Computed values

Crystal  System  Functional  Remark  Log10 of the uptake rate on TiN(100) over that on SiO2 (250 °C)  Log10 of the uptake rate on TiN(100) over that on SiO2 (350 °C)
bare TiN(100) versus amorphous SiO2 with 4.1 OH per nm²  initial uptake of (2,4-dimethylpentadienyl)(ethylcyclopentadienyl)ruthenium after the inhibitor pyridine (100 Pa; a layer with a one-molecule gap in each cell wherever it stays), precursor at 10 Pa  transition-state theory on optB88-vdW//r2SCAN+rVV10 (no better than guessing on published processes)  r2SCAN+rVV10 missed its lab check on sticking probabilities; first steps on ideal surfaces, not a film's selectivity; one patch of a glass that a learned potential made; the slab has a lower form; this approach missed its lab check on selectivity; uptake on SiO2 is rough; uptake on TiN(100) may be too low  -52.7  -45.2